{"formula": "B2O3 (diboron trioxide)", "sg": "R-3c, no. 167", "case": "2D form, 2-layer-thick film", "xc": "r2SCAN+rVV10", "electron affinity [eV]": 1.70}